| crystal | case | method | remark | energy of the segregated solute minus that at its most stable site in bulk Ir [eV] |
|---|---|---|---|---|
| Ge diffusion along the Ir(111)/O-terminated α-quartz SiO2(0001) coincidence interface | 13:4 lattice match, 13.9° rotation, strains of -0.4% and -0.4% in SiO2 | r2SCAN | this method missed its lab check; an idealized interface; metastable, as the host can rebuild around the defect | -2.00 |
| F transport along the Σ9 (221) symmetric [1-10]-tilt grain boundary in face-centered cubic Ir | - | RPBE | the same calculation in r2SCAN missed its lab check | -1.66 |